First-principles data

Compound & Case & Functional & Remark & Result \\
\hline
stack of α-In2Se3 (fourfold side down), α-In2Se3 (fourfold side up) and α-In2Se3 (fourfold side down) (bottom to top) in AbBcA BaCcB CaAbC stacking & sites labeled bottom to top, uppercase for anions and lowercase for cations & rev-vdW-DF2 & not checked against measurements & interlayer distance between the facing atomic planes of layers 1 and 2 from the bottom 2.923 angstrom; interlayer distance between the facing atomic planes of layers 2 and 3 from the bottom 3.027 angstrom \\
5-layer stack of WSe2 in AbA CaC BcB CbC BcB stacking & sites labeled bottom to top, uppercase for anions and lowercase for cations & optB86b-vdW & not checked against measurements & interlayer distance between the facing atomic planes of layers 1 and 2 from the bottom 3.198 angstrom; interlayer distance between the facing atomic planes of layers 2 and 3 from the bottom 3.199 angstrom; interlayer distance between the facing atomic planes of layers 3 and 4 from the bottom 3.189 angstrom; interlayer distance between the facing atomic planes of layers 4 and 5 from the bottom 3.188 angstrom \\
a 5-layer stack of BN in Ab Ca Ab Ba Ac stacking & sites lettered from the bottom, anions in capitals & DFT-LDA & not checked against measurements & interlayer distance between the facing atomic planes of layers 1 and 2 from the bottom 3.224 angstrom; interlayer distance between the facing atomic planes of layers 2 and 3 from the bottom 3.230 angstrom; interlayer distance between the facing atomic planes of layers 3 and 4 from the bottom 3.254 angstrom; interlayer distance between the facing atomic planes of layers 4 and 5 from the bottom 3.223 angstrom \\
a 5-layer stack of WS2 in AbA BcB CaC BcB AbA stacking & sites lettered from the bottom, anions in capitals & optB86b-vdW & not checked against measurements & interlayer distance between the facing atomic planes of layers 1 and 2 from the bottom 3.068 angstrom; interlayer distance between the facing atomic planes of layers 2 and 3 from the bottom 3.066 angstrom; interlayer distance between the facing atomic planes of layers 3 and 4 from the bottom 3.066 angstrom; interlayer distance between the facing atomic planes of layers 4 and 5 from the bottom 3.068 angstrom \\
multilayer MoS2 with 4 layers in AbA–BcB–CbC–BcB registry & sites labeled bottom to top, uppercase for anions and lowercase for cations & r²SCAN+rVV10 & - & interlayer distance between the facing atomic planes of layers 1 and 2 from the bottom 3.097 angstrom; interlayer distance between the facing atomic planes of layers 2 and 3 from the bottom 3.109 angstrom; interlayer distance between the facing atomic planes of layers 3 and 4 from the bottom 3.117 angstrom \\
4-layer MoSe2 with AbA BcB AbA BcB stacking & sites labeled bottom to top, uppercase for anions and lowercase for cations & rev-vdW-DF2 & not checked against measurements & interlayer distance between the facing atomic planes of layers 1 and 2 from the bottom 3.153 angstrom; interlayer distance between the facing atomic planes of layers 2 and 3 from the bottom 3.156 angstrom; interlayer distance between the facing atomic planes of layers 3 and 4 from the bottom 3.156 angstrom \\
stack of MoS2, MoS2 and WS2 (bottom to top) in AbA BaB CbC stacking & stacking sequence read from the bottom up, capital letters denote anions, lattice-matched by strain & optB86b-vdW & not checked against measurements & interlayer distance between the facing atomic planes of layers 1 and 2 from the bottom 3.056 angstrom; interlayer distance between the facing atomic planes of layers 2 and 3 from the bottom 3.053 angstrom \\
5-layer stack of H-MoTe2 in AbA BcB CaC AbA BcB stacking & sites labeled bottom to top, uppercase for anions and lowercase for cations & r²SCAN+rVV10 & - & interlayer distance between the facing atomic planes of layers 1 and 2 from the bottom 3.566 angstrom; interlayer distance between the facing atomic planes of layers 2 and 3 from the bottom 3.558 angstrom; interlayer distance between the facing atomic planes of layers 3 and 4 from the bottom 3.558 angstrom; interlayer distance between the facing atomic planes of layers 4 and 5 from the bottom 3.565 angstrom \\
trilayer MoSe2–WSe2–MoSe2 stacked AbA–BcB–CaC from the bottom up & stacking sequence read from the bottom up, capital letters denote anions, lattice-matched by strain & DFT-LDA & not checked against measurements & interlayer distance between the facing atomic planes of layers 1 and 2 from the bottom 3.067 angstrom; interlayer distance between the facing atomic planes of layers 2 and 3 from the bottom 3.057 angstrom \\